DFT results

Crystal & Space group & Method & Result \\
\hline
PF$_3$ (trifluorophosphine) & P6$_3$ & r2SCAN+rVV10 & calculated band gap 5.7 eV \\
L10 iron platinum (102) & P4/mmm & DFT-r2SCAN & electron work function 4.2 eV \\
Cs1 F6 Fr2 Sc1 & Fm-3m & DFT-r2SCAN & net magnetic moment μ 0.0 Bohr magnetons per atom \\
BiSc3Te6 & R3m & r2SCAN+rVV10 & net magnetic moment μ 0.0 Bohr magnetons per atom \\
TiIrF$_5$ & Cm & r2SCAN+U & calculated smallest direct band-gap energy E$_g$,dir 0.56 eV \\
Zr$_2$Mo$_2$Si & P4/nmm & DFT-r2SCAN & net magnetic moment μ 0.0 Bohr magnetons per atom \\
TiNb$_3$N$_4$ & Pm$\bar{3}$m & PBEsol+DMFT at 600 K with a fixed double counting, paramagnetic & DMFT bandgap E$_g$ in the PM phase 0.0 eV; effective mass enhancement from dynamical mean-field theory 1.14; electronic specific heat coefficient γ per formula unit from dynamical mean-field theory 10.1 mJ/(mol K²); max. local √⟨m_z²⟩ (DMFT) 1.59 Bohr magnetons; max. long-lived local moment m$_z$ (DMFT, PM phase) 0.11 Bohr magnetons \\
Cu$_2$SiO$_4$ & R$\bar{3}$ & r2SCAN+U & calculated density 4.64 g/cc; energy above the convex hull of competing phases 117 meV atom⁻¹ \\